{"compound": "YNbO2(SeO3)2(010) surface", "space_group": "Cmce, orthorhombic", "system": "top layer half a plane of O, then O", "method": "r2SCAN", "outer atoms move out from slab middle (O) [Å]": -0.06}
{"compound": "Ca8Ga2Al", "space_group": "C2/m", "system": "(201) surface, ending in Ca over 2 Ca", "method": "r2SCAN", "outer atoms move out from slab middle (Ca) [Å]": 0.12}
{"compound": "LaRu3Si2(10-10) surface", "space_group": "P6/mmm, hexagonal", "system": "top layer half a plane of LaRu, then Si", "method": "r2SCAN", "outer atoms move out from slab middle (La) [Å]": -0.47, "outer atoms move out from slab middle (Ru) [Å]": -0.08}
{"compound": "cubic Laves phase UMn2(110) surface", "system": "top layer half a plane of Mn, then UMn", "method": "r2SCAN", "outer atoms move out from slab middle (Mn) [Å]": 0.05}